First-principles data

cubic SrPbGe2O6 [Fm-3m, #225], -0.75% axial strain in the [111] direction by rVV10 => strain energy 0.692 meV per atom, tension-positive uniaxial stress -2.326 GPa
Lu2SnO [P4/nmm] by SevenNet-0 (machine-learned potential) => mean atomic volume 21 Å³ per atom
Si2GeSn [Pmm2] by DFT-r2SCAN => lattice parameter along the a axis 4.059 Å, b 4.081 Å, c-axis length 5.803 Å, ρ_calc 4.276 g/cm^3, ⟨dNN⟩ 2.453 Å, shortest Ge–X distance (X in the first shell) 2.437 Å
orthorhombic NbW2CN2 [Amm2, #38], -1% axial strain in the [100] direction by DFT-r2SCAN => longest N–neighbour distance in the first coordination sphere 2.227 Å, average transverse strain 0.212 %
cubic NbMn2Ga [Fm-3m, #225] by AM05 => electronic DOS in a window of about ±0.2 eV centered on the Fermi energy 0.775 states/eV per atom, avg. Fermi velocity vF 2.179 10⁵ m/s, spin polarization near the Fermi level -92.49 %, max. atomic spin moment ms 1.148 Bohr magnetons
chalcopyrite zinc silicon diphosphide [I-42d, #122], under biaxial strain of -0.8% in the (110) plane by DFT-r2SCAN => calculated direct band gap 1.466 eV [experimental value: unstrained ZnSiP2 (I-42d): smallest direct gap 2.96 eV (298 K)]
rhombohedral indium sesquiselenide [R-3m, #166], at 2 gigapascals by DFT-HSE06 (remark: doubtful) => electronic DOS in a window of about ±0.2 eV centered on the Fermi energy 0.680 states/eV per atom
nitronium nitrate (nitric anhydride), at 1 gigapascals by rev-vdW-DF2 => hole effective mass (harmonic mean over directions) 2.943 m_0